Calculated properties

| crystal | space group | method | remark | magnetic moment [μB per atom] |
|---|---|---|---|---|
| tetragonal TiBeAs | I4/mmm | r2SCAN | - | 0.00 |
| Ba4Mg3(CO3)6(C2O4) | C2 | PBE0 | - | 0.00 |
| triclinic K3MoAsF5 | P-1 | r²SCAN+U | - | 0.00 |
| triclinic Cu5Ti2I13 | P1 | r²SCAN+rVV10 | - | 0.00 |
| monoclinic NaLi2F6 | C2/m | r²SCAN+rVV10 | - | 0.00 |
| orthorhombic Y2Ir3Si5 | Ibam | PBEsol | - | 0.00 |
| orthorhombic Li3TaO4 | Pmn2_1 | r2SCAN | - | 0.00 |
| orthorhombic AcMoO3 | Pnma | r²SCAN+U | - | 0.00 |
| monoclinic La4O4SeS | P2/c | PBE | - | 0.00 |
| tetragonal Rb3IrO2 | P4_2/mnm | r2SCAN | the magnetic order is undecided | 0.33 |
| rhombohedral NaHfON | R3m | r2SCAN | - | 0.00 |
| hexagonal Lu2FeIr3 | P6_3/mmc | r2SCAN | - | 0.00 |